DFT results

D022 VPt3 (I4/mmm) / WC / density of electronic states g(E) within roughly 0.2 eV on either side of the Fermi level: 0.935 states/eV per atom / average electron speed at the Fermi level: 3.081 10⁵ m/s / spin polarization near EF: 29.50 % / largest single-site spin moment (m_max): 0.607 μB [measured: VPt3 (phase not stated): ordered moment = 1 μB (for V, 1.7 K, atomically ordered)]
Mg₄Pd₃In (P4/mmm) / DFT (r2SCAN) / density of electronic states g(E) within roughly 0.2 eV on either side of the Fermi level: 0.338 states/eV per atom
SrPbFeBiO₆ (F4̄3m), on the lattice of SrPbFeNbO6 / LDA+SOC / density of electronic states g(E) within roughly 0.2 eV on either side of the Fermi level: 0.608 states/eV per atom / largest single-site spin moment (m_max): 2.700 μB / largest absolute orbital contribution to an atom's magnetic moment: 0.098 μB
SrPd₂In (R3̄m) / DFT-PBEsol / density of electronic states g(E) within roughly 0.2 eV on either side of the Fermi level: 0.491 states/eV per atom / average electron speed at the Fermi level: 6.791 10⁵ m/s / polycrystalline shear modulus in the Voigt-Reuss-Hill approximation: 26.33 GPa / VRH-averaged elastic modulus E: 67.98 GPa / elastic constant C11: 133.2 GPa / elastic constant C12: 62.59 GPa